- water-solvated [MnF(OH)(H2O)4] complex, octahedral coordination, spin sextet: ωB97M-V/SMD//B3LYP-D4 with no outer waters Wiberg bond index (WBI) between Mn and F 0.24, Wiberg index for the manganese–hydroxide bond 0.29, lowest Mn–H2O bond order (Wiberg) 0.11, highest Wiberg bond index (WBI) between Mn and a coordinated water molecule 0.12
- 4H-SiC [P63mc], C on Si's site next to a vacancy of Si, 4H polytype, charge -2, spin 1, on the hexagonal site of Si and the quasi-cubic site of Si, about C1 symmetry, nucleus: Si with 4 C at 1.87 to 1.91 Å, 1.89 Å from the atom with the most spin, mean of 2 alike: r2SCAN on HSE06 geometries atomic spin population (Voronoi partitioning) 0.004 electrons
- metallic rhodium [Fm-3m]: r2SCAN (remark: not checked against measurements) bulk ballistic conductance per unit area along [100] at 300 K 2.38 ×10¹⁵ S/m²
- the reaction Ru(tmm)(CO)3(g) + 3 O2(g) → Ru(s) + 2 CO2(g) + 5 CO(g) + 3 H2(g), tmm: trimethylenemethane: r2SCAN+rVV10//rev-vdW-DF2 (remark: this method missed its lab check, putting depositions too far uphill) ΔE_rxn (electronic) -6.44 eV, free energy change of the reaction at 200 °C, 1 bar of each gas -11.07 eV, free energy change of the reaction at 300 °C, 1 bar of each gas -11.88 eV, free energy change of the reaction at 400 °C, 1 bar of each gas -12.70 eV
- InAl7N8 [Cm], S on N's site, an ordered alloy, on the 2a site with 4 Al neighbours at a mean 1.94 Å: HSE06 + a hydrogenic model with r2SCAN's band mass (remark: the host's gap may be too narrow; this method missed its lab check) E(+1/0) - E_VBM 4.50 eV, donor ionization energy (+1/0) 0.05 eV
- amorphous Si3N4 with 4.3 NH2 and 4.3 NH per nm², carrying the product of N-H* + Ru(EtCp)(dmpd) → N-Ru(EtCp)* + Hdmpd, reaction Ru(EtCp)* + H2 → RuH(EtCp)* + H* (with that H on an atom that held the fragment), 1.16 nm² surface unit cell: HSE06-D3(BJ)//r2SCAN+rVV10 (remark: not checked against measurements; a higher saddle may lie on the way; an unconfirmed saddle; its edge-sharing tetrahedra may be unusually reactive; one patch of a glass that a learned potential made; the precursor's own reaction is doubtful; the reference surface relaxed to a lower form; the slab has a lower form) ETS relative to the separated reactants 0.51 eV
- aqueous oxidation of the Ge-Si bond of GeH-Si at a corner of a ten-atom cage cut from silicon and capped with H, as on a (111) face, with Si elsewhere (a cluster model of SiGe) by H2O2, concerted oxidation pathway, an alternative to the lowest one located, 3 additional explicit waters, etchant concentration 1 mol/L: ωB97M-V/C-PCM//B3LYP-D4 (remark: this method missed its lab check; ωB97M-V's barriers for Ge and SiGe are far above those from measured etch rates) ΔG‡ at 25 °C (maximum rise in G from the reactants or any prior minimum) 147.7 kJ mol⁻¹
- a-In–Ga–Zn–O with cation ratio In:Ga:Zn = 1:1:2, 22 non-hydroxyl O atoms (those within 4 Å of the defect) at an O vacancy holding two H (charge +2; as one H on metal and a hydroxyl; the missing O was bonded to 1 In and 3 Zn; nearest metals Zn at 2.0 Å, Zn at 2.0 Å, In at 2.1 Å, Zn at 2.4 Å and Zn at 3.6 Å): r2SCAN (remark: not checked against measurements; a learned potential made the glass; without the cell's charged background, about 0.2 eV higher per unit of positive charge) initial-state contribution to the mean oxygen 1s binding-energy shift from the same atoms in the absence of the defect 0.22 eV
- gaseous NbOCl, name: chlorooxoniobium: ωB97M-V//ωB97X-D3(BJ) (remark: the singlet is spin-contaminated, so the true gap is probably about twice this) ΔE_elec(singlet − triplet) 0.28 eV
- amorphous HfO2 with 6.7 OH per nm², C atom (bonded to 3 H and C) of intact adsorbed HexSH, coverage 0.84 per nm²: r2SCAN+rVV10 (remark: one small patch, and a learned potential made the glass) carbon–hydrogen bond length 1.09 Å, internuclear distance of the carbon-carbon bond 1.52 Å, perpendicular height above the outermost heavy atom of the adsorbate-free substrate 0.3 Å
- α-quartz silicon dioxide [P3_221], bismuth atom occupying a silicon lattice site, lowest-energy configuration for each charge state: HSE06 (remark: not checked against measurements) change in charged-state formation energy at EF = VBM, q = +1, hydrostatic ΔV/V = -1.5% 14 meV, change in charged-state formation energy at EF = VBM, q = +1, hydrostatic ΔV/V = +1.5% -6 meV, change in defect formation energy at -2% biaxial strain in the (001) plane for charge state +1, with the Fermi level at the VBM 18 meV, change in defect formation energy at +2% biaxial strain in the (001) plane for charge state +1, with the Fermi level at the VBM 6 meV, formation enthalpy change of the defect in charge state +1 with uniaxial loading along [100] to -1% strain, preferred orientation, Fermi energy at the valence-band edge -21 meV, formation enthalpy change of the defect in charge state +1 with uniaxial loading along [100] to +1% strain, preferred orientation, Fermi energy at the valence-band edge -4 meV
- platinum adatom on Si-terminated PtSi(011) (axes chosen so that b < a < c): RPBE//rev-vdW-DF2 (remark: the same calculation in rev-vdW-DF2 missed its lab check) formation energy relative to Pt(s) 0.42 eV
- gas-phase ligand-exchange reaction BBr3 + AlH3 → BHBr2 + AlH2Br: PW6B95-D3(BJ)//ωB97X-D3(BJ) (remark: not checked against measurements) enthalpy of reaction at 298 K -99.9 kJ mol⁻¹
- bare Ru(0001) vs. a-HfO2 (6.7 OH/nm²), initial uptake of HfI4 after the inhibitor butylphosphonic acid (100 Pa; a full layer wherever it stays), precursor pressure at the surface 10 Pa: transition-state theory on r2SCAN+rVV10 (no better than guessing on published processes) (remark: this method missed its lab check on sticking probabilities; first steps on ideal surfaces, not a film's selectivity; one patch of a glass that a learned potential made; this approach missed its lab check on selectivity; uptake on HfO2 is rough; uptake on Ru(0001) may be too low) log10 of the ratio of the uptake rate on Ru(0001) to that on HfO2 at 150 °C -44.4, log10 of the ratio of the uptake rate on Ru(0001) to that on HfO2 at 250 °C -35.8
- a-Al2O3 with a surface OH coverage of 7.2 per nm², reaction O-H* + SiMe(NMe2)3 → O-SiMe(NMe2)2* + HNMe2 (SiMe(NMe2)3 = tris(dimethylamino)(methyl)silane), 1.11 nm² surface unit cell: ωB97M-V//r2SCAN+rVV10 (remark: not checked against measurements; one patch of a glass that a learned potential made; the gaseous product is hardly bound there; the slab has a lower form) reaction energy from the separated reactants to the adsorbed products -0.61 eV
- gas-phase dissociation SiF(NMe2) → Si(NMe2) + F: PBE0-D3(BJ)//ωB97X-D3(BJ) (remark: not checked against measurements) bond dissociation energy D_0 6.11 eV
- amorphous InGaZnO4 (cooled at 3 K/ps), O atom (bonded to 3 In and 1 Zn; 3.86 Å from the defect) at interstitial H (charge -1; as H on metal; nearest metals Ga at 1.6 Å, Zn at 1.8 Å, Zn at 2.5 Å, Ga at 2.6 Å and Zn at 2.7 Å): r2SCAN (remark: not checked against measurements; a learned potential made the glass; usually not the lowest form at this charge; without the cell's charged background, about 0.2 eV higher per unit of positive charge; with the core hole its sign may differ) initial-state chemical shift of the O 1s binding energy from its mean in the defect-free film -0.10 eV, defect-induced initial-state shift in the O 1s binding energy of the same atom -0.02 eV
- AlSb [F-43m], Mg on Al's site, charge -1, no free-carrier scattering: PBEsol (partly with r2SCAN force constants) + T-matrix and Boltzmann transport (remark: the same calculation in r2SCAN missed its lab check on dopants that give free carriers; the defect's scattering is probably a little low) phononic thermal conductivity at 300 K with 1 × 10¹⁷ defects per cubic centimeter 40.7 W m⁻¹ K⁻¹, lattice thermal conductivity κL (300 K, 1e18 defects/cm³) 40.4 W m⁻¹ K⁻¹, lattice thermal conductivity at 300 K for a defect concentration of 1 × 10¹⁹ cm⁻³ 37.7 W m⁻¹ K⁻¹, lattice thermal conductivity (LTC) with 1 × 10^20 defects/cm^3 at T = 300 K 26.3 W m⁻¹ K⁻¹, κL at 300 K with 1 × 10²¹ defects/cm³ 11.7 W m⁻¹ K⁻¹
- layer stack of SiO2 on the (111) surface of silicon, int. 1: r2SCAN (remark: one small model of the interface; the same calculation in HSE06 missed its lab check) valence band offset, E_VBM(Si) − E_VBM(a-SiO2) 2.93 eV, CB offset for electrons in silicon at the barrier of amorphous SiO2, EC(a-SiO2) − EC(Si) 2.67 eV
- H-covered Si(110), reaction SnCl2(g) + H* → SnHCl2* (insertion in a surface bond) at a surface Si atom, 1.25 nm² cell: HSE06-D3(BJ)//r2SCAN+rVV10 (remark: not checked against measurements) reactant adsorption energy (negative if bound) -0.74 eV, ΔE from reactants at infinite separation to product -0.66 eV
- fluorosilicate glass (SiOF) with 7% F (modelled as Si36F8O68), one Ar atom, at one cell's bottleneck, in a ring of 8 Si and 8 O atoms, centred 1.76 Å from the nearest atom of the undisturbed glass, closest contact Ar to F 2.62 Å: rev-vdW-DF2 on r2SCAN+rVV10 geometries (remark: not checked against measurements; the glass is a bond-switching model) permeation energy barrier ΔE_perm (top of the easiest pathway through the glass, with the free gas as zero) 1.01 eV, Ea for diffusion (highest transition state on the easiest route through the glass vs. the most stable site) 1.23 eV
- iridium [Fm-3m], [110] compression with full transverse and shear relaxation: r2SCAN relative volume change at 0.8% compressive strain -0.4 %, relative volume change at 2% compressive strain -1.1 %, relative volume change at 4% compressive strain -2.2 %, relative volume change at 6% compressive strain -3.3 %, relative volume change at 8% compressive strain -4.3 %, relative volume change at 10% compressive strain -5.2 %
- intermetallic Sr3Hg2 [P4/mbm], at the r2SCAN equilibrium geometry: HSE06 + Boltzmann transport with a constant mean free path (remark: the same calculation in r2SCAN missed its lab check; a lower, magnetic state may exist; the mean Hall coefficient's sign depends on the scattering that is assumed) low-field ordinary Hall constant at 295 K for a field applied along the a direction (positive if hole-like) -4.12 ×10⁻¹⁰ m³/C, normal Hall coefficient at 295 K in a weak magnetic field parallel to c (negative for n-type conduction) 2.58 ×10⁻¹⁰ m³/C, low-field ordinary Hall constant at 295 K, averaged over field directions (positive if hole-like) -1.89 ×10⁻¹⁰ m³/C
- a 4-atom Cu cluster on bare β-Mo2N(001), unreacted with the surface: RPBE (remark: the same calculation in r2SCAN+rVV10 missed its lab check; the heaped form may be barely stable, or a saddle) energy of the heaped or upright form less the flat-lying form 1.36 eV